First-principles data

When MgIrRuMnC [Pmmm] is calculated with DFT-HSE06 (remark: not the ground state), the polycrystalline longitudinal sound velocity is 5.687 km/s, the transverse sound velocity vt of the polycrystalline aggregate is 3.071 km/s and the ΘD (elastic) is 431.4 K.

When Fe14AlSn [Cmmm] is calculated with DFT-PBEsol, the polycrystalline longitudinal sound velocity is 5.870 km/s, the transverse sound velocity vt of the polycrystalline aggregate is 3.177 km/s and the ΘD (elastic) is 466.6 K.

When FeB2 [P6/mmm] is calculated with DFT-PBEsol, the polycrystalline longitudinal sound velocity is 9.082 km/s, the transverse sound velocity vt of the polycrystalline aggregate is 4.869 km/s and the ΘD (elastic) is 844.0 K.

When TaMnPt6 [P4/mmm] is calculated with rVV10, the polycrystalline longitudinal sound velocity is 4.372 km/s, the transverse sound velocity vt of the polycrystalline aggregate is 2.276 km/s and the ΘD (elastic) is 300.8 K.